Computed values

CaBePH (P3m1) by HSE06 -> calculated lowest direct bandgap 3.080 eV, Hill shear modulus 61.48 GPa, Young's modulus E in the Hill approximation 144.5 GPa, single-crystal elastic constant C11 188.8 GPa, single-crystal elastic constant C12 44.46 GPa, single-crystal elastic constant C13 28.64 GPa
monoclinic C5FeO5 (C2/c), under an applied pressure of 0.5 GPa by LDA -> calculated lowest direct bandgap 3.595 eV
monoclinic GeSSe3Sn (P2_1/m), +1.5% (100) biaxial strain by optPBE-vdW (remark: doubtful: the gap is so narrow that the bands may be crossed or inverted) -> calculated lowest direct bandgap 0.329 eV
monoclinic Ca2CdMgP4Sr2 (Cm), +1% uniaxial deformation along [100] by GW (G0W0@HSE06) -> calculated lowest direct bandgap 2.294 eV
monoclinic Fe2K6O5 (Cm), +0.8% uniaxial deformation along [001] by HSE06 -> calculated lowest direct bandgap 2.857 eV, longitudinal stress in uniaxial tension (+) or compression (−) 0.262 GPa
Pb3CdS2Se2 (R3m), -1.5% biaxial strain in the (11-20) plane by vdW-DF-cx -> calculated lowest direct bandgap 0.530 eV
orthorhombic Al2AsP (Pmn2_1), +1.2% uniaxial deformation along [010] by evGW0@r2SCAN -> calculated lowest direct bandgap 2.553 eV
monoclinic Ba2O9SrTi3 (Cm) by optB88-vdW -> calculated lowest direct bandgap 2.421 eV